{"formula": "monoclinic MgCd₂Te₃", "sg": "No. 9", "xc": "r2SCAN", "maximum directional lattice thermal conductivity at 300 K from the Boltzmann transport equation with r2SCAN [W/m-K]": 4.15}
{"formula": "Ga4Sb2O9", "sg": "Pbam", "xc": "r2SCAN", "maximum directional lattice thermal conductivity at 300 K from the Boltzmann transport equation with r2SCAN [W/m-K]": 4.84}
{"formula": "MgZnTeSe", "sg": "R3m", "xc": "r2SCAN+rVV10", "maximum directional lattice thermal conductivity at 300 K from the Boltzmann transport equation with r2SCAN [W/m-K]": 14.97}
{"formula": "AlN", "sg": "F-43m", "xc": "r2SCAN", "maximum directional lattice thermal conductivity at 300 K from the Boltzmann transport equation with r2SCAN [W/m-K]": 312.83}
{"formula": "monoclinic NaBaSbS₃", "sg": "No. 14", "xc": "r2SCAN", "maximum directional lattice thermal conductivity at 300 K from the Boltzmann transport equation with r2SCAN [W/m-K]": 1.16}
{"formula": "AgCuAl2Se4", "sg": "I-42m", "xc": "r2SCAN", "maximum directional lattice thermal conductivity at 300 K from the Boltzmann transport equation with r2SCAN [W/m-K]": 2.67, "κL(isotopically pure)/κL(natural) − 1 (r2SCAN, 300 K) [%]": 0.75}
{"formula": "monoclinic GaSiO₃", "sg": "No. 15", "case": "temperature: 300", "xc": "r2SCAN", "maximum directional lattice thermal conductivity at 300 K from the Boltzmann transport equation with r2SCAN [W/m-K]": 14.30, "κL (avg., isotopically pure, 300 K, r2SCAN-BTE) [W/m-K]": 8.88, "4-phonon to total scattering rate ratio for heat-carrying modes (phonon BTE, r2SCAN, 300 K) [%]": 21.0, "cutoff MFP giving half of the total lattice thermal conductivity at 300 K by the BTE with the r2SCAN meta-GGA [nm]": 66.0, "aa component of the lattice thermal conductivity tensor at 300 K (BTE with r2SCAN force constants) [W/m-K]": 6.68, "b-axis lattice thermal conductivity at 300 K from the Boltzmann transport equation with r2SCAN [W/m-K]": 7.02}
{"formula": "rhombohedral MgZnTi₂O₆", "sg": "No. 146", "xc": "r2SCAN", "maximum directional lattice thermal conductivity at 300 K from the Boltzmann transport equation with r2SCAN [W/m-K]": 6.55}
{"formula": "monoclinic Cu₂ZrSe₂S", "sg": "No. 12", "xc": "r2SCAN", "maximum directional lattice thermal conductivity at 300 K from the Boltzmann transport equation with r2SCAN [W/m-K]": 2.07}
{"formula": "stannite-type copper magnesium tin selenide", "case": "temperature: 300", "xc": "r2SCAN", "maximum directional lattice thermal conductivity at 300 K from the Boltzmann transport equation with r2SCAN [W/m-K]": 5.15, "κL (avg., isotopically pure, 300 K, r2SCAN-BTE) [W/m-K]": 4.96, "4-phonon to total scattering rate ratio for heat-carrying modes (phonon BTE, r2SCAN, 300 K) [%]": 20.0, "cutoff MFP giving half of the total lattice thermal conductivity at 300 K by the BTE with the r2SCAN meta-GGA [nm]": 177.7, "aa component of the lattice thermal conductivity tensor at 300 K (BTE with r2SCAN force constants) [W/m-K]": 5.15, "b-axis lattice thermal conductivity at 300 K from the Boltzmann transport equation with r2SCAN [W/m-K]": 5.15}
{"formula": "stannite-type CuZn₂GaSe₄", "xc": "r2SCAN", "maximum directional lattice thermal conductivity at 300 K from the Boltzmann transport equation with r2SCAN [W/m-K]": 9.94, "κL(isotopically pure)/κL(natural) − 1 (r2SCAN, 300 K) [%]": 1.72}
{"formula": "AgAlTe2", "sg": "I-42d", "xc": "r2SCAN+rVV10", "maximum directional lattice thermal conductivity at 300 K from the Boltzmann transport equation with r2SCAN [W/m-K]": 1.53}
{"formula": "HfSeS", "sg": "P3m1", "xc": "r2SCAN+rVV10", "maximum directional lattice thermal conductivity at 300 K from the Boltzmann transport equation with r2SCAN [W/m-K]": 14.50}
{"formula": "cubic In₈SbAs₇", "sg": "No. 216", "case": "temperature: 300, grain: 2", "xc": "r2SCAN", "remark": "without scattering by electrons", "maximum directional lattice thermal conductivity at 300 K from the Boltzmann transport equation with r2SCAN [W/m-K]": 16.34, "κL (avg., isotopically pure, 300 K, r2SCAN-BTE) [W/m-K]": 16.38, "aa component of the lattice thermal conductivity tensor at 300 K (BTE with r2SCAN force constants) [W/m-K]": 16.34, "b-axis lattice thermal conductivity at 300 K from the Boltzmann transport equation with r2SCAN [W/m-K]": 16.34, "lattice thermal conductivity along the c axis at 300 K (BTE, r2SCAN) [W/m-K]": 16.34}
{"formula": "CaSe", "sg": "F-43m", "xc": "r2SCAN+rVV10", "maximum directional lattice thermal conductivity at 300 K from the Boltzmann transport equation with r2SCAN [W/m-K]": 6.77}
{"formula": "orthorhombic CdAsP", "sg": "No. 33", "case": "temperature: 300", "xc": "r2SCAN", "maximum directional lattice thermal conductivity at 300 K from the Boltzmann transport equation with r2SCAN [W/m-K]": 7.48, "κL (avg., isotopically pure, 300 K, r2SCAN-BTE) [W/m-K]": 7.07, "4-phonon to total scattering rate ratio for heat-carrying modes (phonon BTE, r2SCAN, 300 K) [%]": 8.7, "cutoff MFP giving half of the total lattice thermal conductivity at 300 K by the BTE with the r2SCAN meta-GGA [nm]": 262.5, "aa component of the lattice thermal conductivity tensor at 300 K (BTE with r2SCAN force constants) [W/m-K]": 6.61, "b-axis lattice thermal conductivity at 300 K from the Boltzmann transport equation with r2SCAN [W/m-K]": 6.85}